[DFT (r2SCAN)] Pt4Li3Ge (I4/mmm): volume = 13 Å³ per atom